{"compound": "PaOs3", "space_group": "Pm-3m", "method": "r2SCAN+rVV10", "remark": "with most of the surface rearranged", "elongation of the equilibrium shape": 1, "flatness of the equilibrium shape": 1, "mean surface energy of the equilibrium shape [J/m²]": 2.474, "formation energy of a 5 nm particle [eV per atom]": 0.193, "sphericity of the equilibrium shape": 0.98}
{"compound": "Co1 O6 Ra4", "space_group": "#167", "method": "r2SCAN", "elongation of the equilibrium shape": 1.175, "flatness of the equilibrium shape": 1, "mean surface energy of the equilibrium shape [J/m²]": 0.58, "formation energy of a 5 nm particle [eV per atom]": -2.088, "sphericity of the equilibrium shape": 0.95}
{"compound": "Fe1 Ga4 Rh5", "space_group": "#123", "method": "r2SCAN", "elongation of the equilibrium shape": 1, "flatness of the equilibrium shape": 1.03, "mean surface energy of the equilibrium shape [J/m²]": 1.56, "formation energy of a 5 nm particle [eV per atom]": -0.470, "sphericity of the equilibrium shape": 0.92}
{"compound": "Al1 Ta3", "space_group": "#63", "method": "r2SCAN", "elongation of the equilibrium shape": 1.07, "flatness of the equilibrium shape": 1.009, "share of the equilibrium shape on its main form of face [%]": 30, "mean surface energy of the equilibrium shape [J/m²]": 2.51, "formation energy of a 5 nm particle [eV per atom]": 0.151, "sphericity of the equilibrium shape": 0.95}
{"compound": "In2 Sb4 Sn1 Zn1", "space_group": "#121", "method": "r2SCAN+rVV10", "elongation of the equilibrium shape": 1.09, "flatness of the equilibrium shape": 1, "share of the equilibrium shape on its main form of face [%]": 47, "mean surface energy of the equilibrium shape [J/m²]": 0.62, "formation energy of a 5 nm particle [eV per atom]": 0.024, "sphericity of the equilibrium shape": 0.95}
{"compound": "Bi1 La5 Te4", "space_group": "#139", "method": "r2SCAN+rVV10", "elongation of the equilibrium shape": 1, "flatness of the equilibrium shape": 1.036, "mean surface energy of the equilibrium shape [J/m²]": 0.59, "formation energy of a 5 nm particle [eV per atom]": -1.553, "sphericity of the equilibrium shape": 0.81}
{"compound": "Co1 Cu1 Sn2 Zr2", "space_group": "#156", "method": "r2SCAN", "elongation of the equilibrium shape": 1, "flatness of the equilibrium shape": 1.125, "share of the equilibrium shape on its main form of face [%]": 32, "mean surface energy of the equilibrium shape [J/m²]": 1.66, "formation energy of a 5 nm particle [eV per atom]": -0.221, "sphericity of the equilibrium shape": 0.95}
{"compound": "Al2ZrO5", "space_group": "Cmcm", "method": "r2SCAN", "elongation of the equilibrium shape": 1.1, "flatness of the equilibrium shape": 1.17, "share of the equilibrium shape on its main form of face [%]": 66, "mean surface energy of the equilibrium shape [J/m²]": 1.09, "formation energy of a 5 nm particle [eV per atom]": -3.255, "sphericity of the equilibrium shape": 0.842}
{"compound": "Ge3 Li2 Zn1", "space_group": "#156", "method": "r2SCAN+rVV10", "elongation of the equilibrium shape": 1, "flatness of the equilibrium shape": 1.03, "share of the equilibrium shape on its main form of face [%]": 27, "mean surface energy of the equilibrium shape [J/m²]": 0.858, "formation energy of a 5 nm particle [eV per atom]": -0.107, "sphericity of the equilibrium shape": 0.96}
{"compound": "As4 Cd1 Ga2 Sn1", "space_group": "#121", "method": "r2SCAN+rVV10", "elongation of the equilibrium shape": 1, "flatness of the equilibrium shape": 1.016, "share of the equilibrium shape on its main form of face [%]": 44, "mean surface energy of the equilibrium shape [J/m²]": 0.76, "formation energy of a 5 nm particle [eV per atom]": -0.136, "sphericity of the equilibrium shape": 0.94}
{"compound": "low-pressure Mg3BN3", "method": "r2SCAN+rVV10", "elongation of the equilibrium shape": 1.99, "flatness of the equilibrium shape": 1, "share of the equilibrium shape on its main form of face [%]": 48, "mean surface energy of the equilibrium shape [J/m²]": 1.52, "formation energy of a 5 nm particle [eV per atom]": -0.909, "sphericity of the equilibrium shape": 0.90}
{"compound": "Mg3 Ru1 Sc2", "space_group": "#123", "method": "r2SCAN+rVV10", "elongation of the equilibrium shape": 1, "flatness of the equilibrium shape": 1.442, "share of the equilibrium shape on its main form of face [%]": 30, "mean surface energy of the equilibrium shape [J/m²]": 1.24, "formation energy of a 5 nm particle [eV per atom]": -0.072, "sphericity of the equilibrium shape": 0.93}
{"compound": "Ga1 Ge3 Lu2 Ni2", "space_group": "#38", "method": "r2SCAN", "elongation of the equilibrium shape": 1.22, "flatness of the equilibrium shape": 1.01, "mean surface energy of the equilibrium shape [J/m²]": 1.258, "formation energy of a 5 nm particle [eV per atom]": -0.491, "sphericity of the equilibrium shape": 0.94}
{"compound": "La4Cu3Sb8", "space_group": "I-42m", "method": "r2SCAN+rVV10", "elongation of the equilibrium shape": 1.08, "flatness of the equilibrium shape": 1, "share of the equilibrium shape on its main form of face [%]": 26, "mean surface energy of the equilibrium shape [J/m²]": 0.95, "formation energy of a 5 nm particle [eV per atom]": -0.693, "sphericity of the equilibrium shape": 0.97}
{"compound": "As4 Hg2 Si1 Sn1", "space_group": "#82", "method": "r2SCAN+rVV10", "elongation of the equilibrium shape": 1.05, "flatness of the equilibrium shape": 1, "share of the equilibrium shape on its main form of face [%]": 25, "mean surface energy of the equilibrium shape [J/m²]": 0.653, "formation energy of a 5 nm particle [eV per atom]": 0.096, "sphericity of the equilibrium shape": 0.97}
{"compound": "As3 Ga4 Se1", "space_group": "#121", "method": "r2SCAN+rVV10", "elongation of the equilibrium shape": 1.14, "flatness of the equilibrium shape": 1, "share of the equilibrium shape on its main form of face [%]": 38, "mean surface energy of the equilibrium shape [J/m²]": 0.43, "formation energy of a 5 nm particle [eV per atom]": -0.261, "sphericity of the equilibrium shape": 0.94}